{"formula": "BaSbSe₂F", "sg": "P1̄", "xc": "GW (G0W0 from r2SCAN)", "computed least direct gap [eV]": 2.58, "quasiparticle weight at valence top": 0.76, "quasiparticle weight at conduction bottom": 0.79, "computed band gap with spin-orbit coupling [eV]": 2.27, "computed least direct gap with spin-orbit coupling [eV]": 2.48}
{"formula": "Fe₂OBr₃", "sg": "C2/m", "xc": "hybrid DFT (HSE06)", "computed least direct gap [eV]": 1.73}